Simulation summary

evGW0 predicts that AlGeSe3 (space group P-31m) has a calculated band gap of 2.54 eV.

HSE06 predicts that Cd3ZnSe4 (space group P-43m) has a calculated least direct gap of 1.70 eV.

HSE06 predicts that Zn2SeS (space group R3m) has a net moment of 0.00 μB/atom.

r2SCAN+rVV10 predicts that monoclinic LaGeSe$_3$ (10-2) (space group P2$_1$/c, no. 14) has a surface energy of 0.49 J/m2.

HSEsol predicts that triclinic Sr$_8$CaHg$_7$S$_{16}$ (space group P-1, no. 2) has a calculated band gap of 2.81 eV.

r2SCAN+rVV10 gives a neutral germanium-site vacancy in rhombohedral LiGe$_3$SbTe$_5$ (space group R3m, no. 160) (Ge-rich) a defect formation energy of 0.18 eV.

r2SCAN gives orthorhombic CaOsO$_3$ (space group Pnma, no. 62) a shear modulus of 75 GPa and a Young's modulus of 201 GPa.

r2SCAN+rVV10 predicts that tetragonal BaSiP$_2$ (space group I-42d, no. 122) has a volume of 24.4 Å³/atom.

r2SCAN (on a learned potential's structures, which DFT didn't relax again where its forces were small, with any size correction from that potential's own relaxations) gives SrRu2O6 (space group P-31m) (remark: here with no correction for the supercell's size) a migration barrier for O by vacancies along the easiest path of 0.92 eV.

r2SCAN+rVV10 predicts that orthorhombic CsSbTeO$_6$ (space group Imma, no. 74) has an elongation of the equilibrium shape of 1.04, a flatness of the equilibrium shape of 1.02, a share of the equilibrium shape on its main form of face of 39 %, a mean surface energy of the equilibrium shape of 1.19 J/m² and a formation energy of a 5 nm particle of -1.459 eV per atom.

r2SCAN, for its lowest face gives monoclinic LaNi$_2$B$_2$ (space group C2/c, no. 15) a surface energy of 1.38 J/m² and a work function of 2.17 eV.

the study of doping limits (r2SCAN+rVV10, against HSE06's band edges) gives NaSbP2S6 (space group P21) a n-type doping limit below the conduction-band bottom of 1.03 eV and a p-type doping limit above the valence-band top of 0.92 eV.

PBEsol gives orthorhombic Sr$_2$Ag$_2$Al (space group Fdd2, no. 43) a bulk modulus of 41 GPa.

r2SCAN+rVV10 gives Cd4ZnS5 (space group I-4) a density of 4.72 g/cm³, an energy above competing phases of 6 meV/atom and a cohesive energy of 3.04 eV/atom.

r2SCAN gives rhombohedral Ni$_3$CoO$_6$ (space group R-3, no. 148) a density of 6.22 g/cm³, a cohesive energy of 4.71 eV/atom and a states at Fermi level of 0.36 per eV per atom.

r2SCAN predicts that hexagonal Eu$_3$H (11-21) (space group P6$_3$/mcm, no. 193) has a surface energy of 0.62 J/m2.

r2SCAN gives GdZnIn (space group P63/mmc) an energy of formation of -0.53 eV/atom.

r2SCAN predicts that a neutral zinc-site vacancy in zinc telluride (Zn-rich) has a defect formation energy of 2.61 eV.

r2SCAN gives tetragonal Zn$_3$BeS$_4$ (space group I-42m, no. 121) a volume of 18.1 Å³/atom.

r2SCAN predicts that triclinic CoAu$_2$O$_5$ (space group P-1, no. 2) (remark: the magnetic order is undecided) has a net moment of 0.38 μB/atom.

the study of a defect (r2SCAN, against HSE06's band edges) predicts that a nickel-on-silicon substitution in zincblende Ge$_{0.5}$Si$_{0.5}$ has a defect's formation energy in mid-gap, under the growth that favours it of 2.48 eV.

the study of a defect (r2SCAN, against HSE06's band edges, with one trapped carrier's self-interaction removed) gives a silver-on-zinc substitution in orthorhombic Sr$_2$ZnS$_3$ (space group Pnma, no. 62) a defect's formation energy in mid-gap, under the growth that favours it of -0.34 eV.

r2SCAN predicts that cubic Ce$_2$Rh$_6$Be (space group Fm-3m, no. 225) has a net moment of 0.00 μB/atom.

r2SCAN predicts that monoclinic RbBiO$_2$ (010) (space group C2/c, no. 15) has an ionization energy of 3.85 eV.